Ru<sub>4</sub>Ir<sub>4</sub>Co in I4/mmm; DFT-PBEsol; enthalpy of formation 0.0 eV atom⁻¹
Sn6SiGe3 in Imm2; DFT-r2SCAN; enthalpy of formation 0.1 eV atom⁻¹
Mn5Fe2Ni3 in Cmmm; DFT-HSE06 (remark: doubtful: it includes the strain energy of another functional's geometry); enthalpy of formation 0.1 eV atom⁻¹
TaWMoSi<sub>6</sub> in I4mm; DFT-HSE06 (remark: doubtful: it includes the strain energy of another functional's geometry); enthalpy of formation -0.4 eV atom⁻¹
Ta3Al2C in P4132; SCAN (remark: doubtful: it includes the strain energy of another functional's geometry); enthalpy of formation -0.5 eV atom⁻¹
Pt<sub>2</sub>NiTe<sub>6</sub> in P-31m; SevenNet-0 (machine-learned potential); enthalpy of formation -0.4 eV atom⁻¹
ordered AgCl<sub>0.5</sub>I<sub>0.5</sub> in I-42d; DFT-PBEsol; enthalpy of formation -0.4 eV atom⁻¹
BaSr<sub>2</sub>Ru<sub>3</sub>O<sub>9</sub> in R3m; DFT-r2SCAN; enthalpy of formation -2.0 eV atom⁻¹
PbGe<sub>2</sub>Se<sub>3</sub> in Cmcm; DFT-HSE06; enthalpy of formation -0.1 eV atom⁻¹
VNbO<sub>4</sub> in Pmma; DFT-HSE06; enthalpy of formation -2.7 eV atom⁻¹
Fe<sub>3</sub>Pt in P6<sub>3</sub>/mmc; DFT-HSE06 (remark: doubtful: it includes the strain energy of another functional's geometry); enthalpy of formation -0.3 eV atom⁻¹
MgZn<sub>2</sub>Hg<sub>2</sub>S<sub>3</sub>Se<sub>2</sub> in C2; PET-OMat-S (machine-learned potential); enthalpy of formation -0.6 eV atom⁻¹
MgY<sub>2</sub>CoC in P4/mmm; DFT-PBEsol; enthalpy of formation -0.3 eV atom⁻¹
Pd<sub>4</sub>Ni<sub>4</sub>Sn<sub>3</sub>Ge in Cm; DFT-r2SCAN; enthalpy of formation -0.3 eV atom⁻¹
BeZn<sub>2</sub>SSe<sub>2</sub> in Imm2; MACE-MPA-0 (machine-learned potential); enthalpy of formation -0.8 eV atom⁻¹
Cu3Au-type MnPd<sub>3</sub>; DFT-PBEsol; enthalpy of formation -0.2 eV atom⁻¹
Nb<sub>6</sub>IrAu in Pm-3; r²SCAN+SOC; enthalpy of formation -0.3 eV atom⁻¹
Sr3SSe2 in P-3m1; DFT (LDA) (remark: doubtful: it includes the strain energy of another functional's geometry); enthalpy of formation -2.3 eV atom⁻¹
V<sub>4</sub>Al<sub>3</sub> in I4/mmm; DFT (LDA) (remark: doubtful: it includes the strain energy of another functional's geometry); enthalpy of formation -0.2 eV atom⁻¹
Mg2Ge2SbAs3 in C2; PET-OMat-S+D3(BJ) (machine-learned potential); enthalpy of formation -0.1 eV atom⁻¹
Mg<sub>5</sub>Sc<sub>3</sub> in I4/mmm; DFT-r2SCAN; enthalpy of formation 0.0 eV atom⁻¹
HfSnO<sub>4</sub> in Pnc2; DFT-HSE06; enthalpy of formation -2.7 eV atom⁻¹
PtAu<sub>3</sub> in Pmmm; DFT-r2SCAN; enthalpy of formation 0.0 eV atom⁻¹
CuAsSe2 in Pnma; r²SCAN+rVV10; enthalpy of formation -0.1 eV atom⁻¹ [experiment: CuAsSe2 (phase not stated): formation enthalpy = -73.8 kJ/mol (298 K, EMF)]
Mg<sub>2</sub>Rh<sub>6</sub>C in Fm-3m; r²SCAN+D3(BJ); enthalpy of formation -0.3 eV atom⁻¹
Cr3C2 in R-3c; MACE-MPA-0 (machine-learned potential); enthalpy of formation -0.1 eV atom⁻¹ [experiment: Cr3C2 (orthorhombic, Pnma): formation enthalpy = -87.8 kJ/mol (298 K)]
Ni<sub>2</sub>AuSn<sub>2</sub>Sb<sub>2</sub> in R-3m; DFT-PBEsol; enthalpy of formation -0.2 eV atom⁻¹
HfTaGe in Pnma; DFT-r2SCAN; enthalpy of formation -0.6 eV atom⁻¹
TiVAs in P4/nmm; DFT (LDA) (remark: doubtful: it includes the strain energy of another functional's geometry); enthalpy of formation -0.8 eV atom⁻¹
CoCu<sub>2</sub> in P2/m; SevenNet-0 (machine-learned potential); enthalpy of formation 0.1 eV atom⁻¹
LiCaGaF<sub>6</sub> in P312; r²SCAN-L (remark: doubtful: it includes the strain energy of another functional's geometry); enthalpy of formation -3.3 eV atom⁻¹
Ag<sub>4</sub>Hg<sub>2</sub>SiGeS<sub>6</sub>Te<sub>2</sub> in Pm; PET-OMat-S+D3(BJ) (machine-learned potential); enthalpy of formation -0.3 eV atom⁻¹